{"formula": "HfZrH4", "sg": "No. 12", "case": "(010) surface plane, slab thickness = 5.3 Å", "xc": "PET-OMat-S (machine-learned potential)", "surface energy [J/m2]": 1.54}
{"formula": "SrFe2As2", "sg": "I4/mmm", "case": "(101) surface, 11.3 Å film", "xc": "LDA", "remark": "doubtful: it includes the strain energy of another functional's geometry", "surface energy [J/m2]": 1.59}
{"formula": "Ru2CoSn", "sg": "No. 225", "case": "(110) surface plane, slab thickness = 8.8 Å", "xc": "PBE", "surface energy [J/m2]": 1.61}
{"formula": "manganese disulfide", "sg": "No. 205", "case": "(001) surface plane, slab thickness = 5.5 Å", "xc": "PBE", "surface energy [J/m2]": 0.58}
{"formula": "MgHgSeTe", "sg": "No. 160", "case": "(11-20) surface plane, slab thickness = 6.7 Å", "xc": "WC", "remark": "doubtful: it includes the strain energy of another functional's geometry", "surface energy [J/m2]": 0.31}
{"formula": "Rb2S", "sg": "Pnma", "case": "(010) surface, 10.1 Å film", "xc": "PBE+D3", "remark": "doubtful: it includes the strain energy of another functional's geometry", "surface energy [J/m2]": 0.43}
{"formula": "Cr2In", "sg": "No. 139", "case": "(110) surface plane, slab thickness = 8.5 Å", "xc": "PET-OMat-S (machine-learned potential)", "surface energy [J/m2]": 1.30}
{"formula": "PtNiGeSi", "sg": "No. 11", "case": "(010) surface plane, slab thickness = 7.1 Å", "xc": "r2SCAN", "remark": "doubtful: it includes the strain energy of another functional's geometry", "surface energy [J/m2]": 1.58}
{"formula": "Cu2Al3", "sg": "P-3m1", "case": "(0001) surface, 15.2 Å film", "xc": "PBE", "surface energy [J/m2]": 1.15}
{"formula": "WMoGeSi3", "sg": "No. 99", "case": "(110) surface plane, slab thickness = 9.1 Å", "xc": "PBEsol", "surface energy [J/m2]": 2.31}
{"formula": "maslovite (PtBiTe)", "case": "(001) surface plane, slab thickness = 10.2 Å", "xc": "PBEsol", "remark": "doubtful: it includes the strain energy of another functional's geometry", "surface energy [J/m2]": 0.65}
{"formula": "aluminum niobate", "sg": "No. 60", "case": "(010) surface plane, slab thickness = 16.9 Å", "xc": "r2SCAN+D3(BJ)", "surface energy [J/m2]": 1.49}
{"formula": "NiCu", "sg": "No. 187", "case": "(11-20) surface plane, slab thickness = 7.4 Å", "xc": "EAM (force field)", "surface energy [J/m2]": 1.83}
{"formula": "In2AlP2As", "sg": "No. 156", "case": "(11-20) surface plane, slab thickness = 10.4 Å", "xc": "PW91", "remark": "doubtful: it includes the strain energy of another functional's geometry", "surface energy [J/m2]": 0.66}
{"formula": "InGaSb2", "sg": "No. 8", "case": "(010) surface plane, slab thickness = 5.7 Å", "xc": "r2SCAN+D3(BJ)-ATM", "remark": "doubtful: it includes the strain energy of another functional's geometry", "surface energy [J/m2]": 0.34}
{"formula": "Cd4ZnTe5", "sg": "No. 44", "case": "(100) surface plane, slab thickness = 4.6 Å", "xc": "PBE", "surface energy [J/m2]": 0.17}
{"formula": "ZrPtSi2", "sg": "No. 31", "case": "(010) surface plane, slab thickness = 11.5 Å", "xc": "PBEsol", "surface energy [J/m2]": 2.05}
{"formula": "Li2PdO2", "sg": "No. 71", "case": "(010) surface plane, slab thickness = 5.7 Å", "xc": "AM05", "remark": "doubtful: it includes the strain energy of another functional's geometry", "surface energy [J/m2]": 0.76}
{"formula": "HgTe", "sg": "F-43m", "case": "(110) surface, 7.1 Å film", "xc": "PBE", "surface energy [J/m2]": 0.14}
{"formula": "wurtzite cadmium oxide", "case": "(10-10) surface plane, slab thickness = 6.3 Å", "experimental value": "CdO (Fm-3m): mean surface energy = 0.5 J/m² (rough surface enthalpy from heat of dissolution of powder, heat of solution calorimetry)", "xc": "PBEsol", "surface energy [J/m2]": 0.75}
{"formula": "GaAlP2", "sg": "P3m1", "case": "(11-20) surface, 7.7 Å film", "xc": "LDA", "remark": "doubtful: it includes the strain energy of another functional's geometry", "surface energy [J/m2]": 0.94}
{"formula": "HfTiSi2", "sg": "No. 26", "case": "(010) surface plane, slab thickness = 15.3 Å", "xc": "SevenNet-l3i5 (machine-learned potential)", "surface energy [J/m2]": 2.12}
{"formula": "chalcopyrite CuInSe2", "sg": "I-42d", "case": "(110) surface, 4.2 Å film", "xc": "PET-MAD-S 1.6+D3(BJ) (machine-learned potential)", "surface energy [J/m2]": 0.49}
{"formula": "GaInAsSb", "sg": "No. 160", "case": "(11-20) surface plane, slab thickness = 6.6 Å", "xc": "PBE", "surface energy [J/m2]": 0.35}
{"formula": "ZrTiN2", "sg": "No. 187", "case": "(11-20) surface plane, slab thickness = 9.2 Å", "xc": "PBEsol", "surface energy [J/m2]": 2.92}
{"formula": "zinc-blende aluminum phosphide", "case": "(110) surface plane, slab thickness = 3.9 Å", "xc": "r2SCAN", "surface energy [J/m2]": 0.83}
{"formula": "PtAl", "sg": "No. 123", "case": "(110) surface plane, slab thickness = 4.5 Å", "xc": "EAM (force field)", "surface energy [J/m2]": 1.18}
{"formula": "vanadium dioxide(B)", "sg": "No. 12", "case": "(001) surface plane, slab thickness = 18.5 Å", "xc": "PBE", "surface energy [J/m2]": 0.36}
{"formula": "orthorhombic zinc germanium nitride", "sg": "No. 33", "case": "(100) surface plane, slab thickness = 8.2 Å", "xc": "PBE", "remark": "doubtful: it includes the strain energy of another functional's geometry", "surface energy [J/m2]": 1.75}
{"formula": "HfWO4", "sg": "No. 65", "case": "(100) surface plane, slab thickness = 10.1 Å", "xc": "r2SCAN", "remark": "doubtful: it includes the strain energy of another functional's geometry", "surface energy [J/m2]": 1.21}
{"formula": "Ti3MoN2", "sg": "No. 44", "case": "(100) surface plane, slab thickness = 4.1 Å", "xc": "LDA", "surface energy [J/m2]": 2.19}
{"formula": "Ti3O5", "sg": "Cmcm", "case": "(001) surface, 9.7 Å film", "xc": "SevenNet-0 (machine-learned potential)", "surface energy [J/m2]": 0.95}